According to ωB97M-V/C-PCM//B3LYP-D4, the wet-etch step in which aqueous F⁻ together with NH4⁺ breaks the Si-N bond of Si(CH2SiH3)(OH)2-NHSiH3 (cluster model for SiCN) (1 M pre-complexed etchant, +3 explicit H2O, associative route) (remark: this method missed its lab check) has a Gibbs free energy of the reactant complex relative to the separated reactants at 25 °C of 19.9 kJ/mol, a G_rel of the 1st TS (forming Si–F bond, 25 °C, zero at separated reactants) of 46.6 kJ/mol, a Gibbs free energy of the first intermediate (adduct) relative to the separated reactants at 25 °C of 35.4 kJ/mol, a ΔG of TS2 vs. separated reactants (H transfer, 25 °C) of 55.6 kJ/mol, a G(INT2, adduct) − G(separated reactants) at 25 °C of 25.2 kJ/mol and a Gibbs energy ΔG at 25 °C of the third intermediate (an adduct) referenced to infinitely separated reactants of 43.5 kJ/mol.
At the r2SCAN+rVV10 level, MoS2 in P63/mmc (polytype 2H, shear plane (0001), shear direction [2-1-10], other σ_ij = 0) (remark: on a k-mesh that may miss the band edges) shows a computed band-gap energy under 7.9% shear deformation of 1.07 eV, a computed band-gap energy under 8.8% shear deformation of 1.08 eV and a computed band-gap energy under 10.5% shear deformation of 1.10 eV.
At the TASK level, interstitial H near the interface of amorphous Al2O3 on SnO(001) (0.0 Å into SnO from interface 1, charge +1 configuration bonded to 1 O, charge -1 configuration bonded to 1 Sn) (remark: one site in one model; one charge is only metastable; includes a wider rearrangement of the stack; the H stays a proton, with its electrons on the stack's own atoms; its depth differs with its charge; the same calculation in HSE06 missed its lab check) shows a Fermi level position above the SnO VBM where the stable charge state changes between +1 and 0 of 1.73 eV.
According to rev-vdW-DF2, gaseous In(C4H10NO)(Me)2 (C4H10NO has SMILES CNCCC[O-]) (from the crystal with space group P21, 2 formula units per primitive cell, hypothetical packing copied from the Ga analogue) has a minimum harmonic wave number of 29 cm⁻¹.